[PBEsol] HfN4NbTi2 [C2/m], zirconium substitutional on hafnium (Zr_Hf), dopant: Zr, 25% (remark: doubtful: a reported test of magnetic order or of stability may not show what is said of it): near-Fermi-level density of states (DOS, window half-width ≈ 0.4 eV) = 0.383 states/eV per atom
[PBE] Ge-IV, neutral vacancy (V_Ge), 32 atoms/cell: near-Fermi-level density of states (DOS, window half-width ≈ 0.4 eV) = 0.229 states/eV per atom
[r2SCAN] CMoTi [I-4m2]: near-Fermi-level density of states (DOS, window half-width ≈ 0.4 eV) = 0.571 states/eV per atom
[PBE] Cu2SSe [P3m1]: near-Fermi-level density of states (DOS, window half-width ≈ 0.4 eV) = 0.366 states/eV per atom
[LDA] MoSeTe [Pnma]: near-Fermi-level density of states (DOS, window half-width ≈ 0.4 eV) = 0.328 states/eV per atom
[PBEsol] Hf2N6NbTi3 [C2/m], carbon substitutional on nitrogen (C_N) (next to 3 Hf and 3 Ti), dopant: C, 8.33% (remark: doubtful: the cells may differ in a second way, such as a distortion that only some of them made, so their differences needn't come from the stated change): near-Fermi-level density of states (DOS, window half-width ≈ 0.4 eV) = 0.377 states/eV per atom
[r2SCAN] SbScSeTe2 [R3m], neutral vacancy on the tellurium sublattice (V_Te) (next to 3 Sc), 35-atom supercell, -1% in-plane biaxial strain, (0001)-oriented in the ordered crystal's frame (remark: doubtful): near-Fermi-level density of states (DOS, window half-width ≈ 0.4 eV) = 0.259 states/eV per atom
[PBE] AlC2Ta3 MAX phase, gallium substitutional on aluminum (Ga_Al), 1 in every 8 substituted: near-Fermi-level density of states (DOS, window half-width ≈ 0.4 eV) = 0.192 states/eV per atom
[PBEsol] Al2C2Mo3Ti [P3m1], neutral vacancy on the titanium sublattice (V_Ti), 32 atoms/cell: near-Fermi-level density of states (DOS, window half-width ≈ 0.4 eV) = 0.502 states/eV per atom
[PBEsol] CN6Ti7 [R-3m], zirconium substitutional on titanium (Zr_Ti) (site 2 of 4), dopant: Zr, 4.76%: near-Fermi-level density of states (DOS, window half-width ≈ 0.4 eV) = 0.378 states/eV per atom
[LDA] MoS3SeTi [P3m1] (remark: doubtful): near-Fermi-level density of states (DOS, window half-width ≈ 0.4 eV) = 0.279 states/eV per atom
[r2SCAN] CSi3 [Imm2], neutral vacancy on the carbon sublattice (V_C), 40 atoms/cell: near-Fermi-level density of states (DOS, window half-width ≈ 0.4 eV) = 0.098 states/eV per atom
[PBEsol] AgGeSc [P-62m]: near-Fermi-level density of states (DOS, window half-width ≈ 0.4 eV) = 0.246 states/eV per atom
[LDA] As [Cmce], neutral As vacancy, 24-atom cell: near-Fermi-level density of states (DOS, window half-width ≈ 0.4 eV) = 0.224 states/eV per atom
[AM05] HfTi2VO8 [P-1] (remark: doubtful): near-Fermi-level density of states (DOS, window half-width ≈ 0.4 eV) = 0.285 states/eV per atom, spin polarization around the Fermi energy = 90.95 %
[optB86b-vdW] C15 V2Zr: near-Fermi-level density of states (DOS, window half-width ≈ 0.4 eV) = 1.838 states/eV per atom
[rSCAN] B2LiRh [P-6m2], carbon substitutional on boron (C_B), 1 in every 12 substituted (remark: doubtful: the average over energy may be far from the value at the Fermi level itself, and can even change the other way): near-Fermi-level density of states (DOS, window half-width ≈ 0.4 eV) = 0.346 states/eV per atom
[LDA] SnPtS2Te2 [P3m1]: near-Fermi-level density of states (DOS, window half-width ≈ 0.4 eV) = 0.390 states/eV per atom
[PW91] SiTa2 [Fm-3m]: near-Fermi-level density of states (DOS, window half-width ≈ 0.4 eV) = 0.670 states/eV per atom
[PBE] CHf5N5Zr [P1]: near-Fermi-level density of states (DOS, window half-width ≈ 0.4 eV) = 0.287 states/eV per atom
[PBEsol] MoP [P63/mmc], neutral Mo vacancy (site 2 of 2), 32-atom cell: near-Fermi-level density of states (DOS, window half-width ≈ 0.4 eV) = 0.418 states/eV per atom
[RPBE] Co2Cu [I4/mmm], neutral vacancy on the copper sublattice (V_Cu), 27 atoms/cell: near-Fermi-level density of states (DOS, window half-width ≈ 0.4 eV) = 1.013 states/eV per atom, spin polarization around the Fermi energy = -66.92 %, net μ_spin per cell = 29.81 Bohr magnetons, max. atomic spin moment ms = 1.690 Bohr magnetons
[LDA] CN3Zr6 [R3], neutral vacancy on the nitrogen sublattice (V_N) (site 1 of 3), 30 atoms/cell: near-Fermi-level density of states (DOS, window half-width ≈ 0.4 eV) = 0.586 states/eV per atom
[PBEsol] CGeSi2 [P-4m2], boron substitutional on carbon (B_C), dopant: B, 12.5%: near-Fermi-level density of states (DOS, window half-width ≈ 0.4 eV) = 0.214 states/eV per atom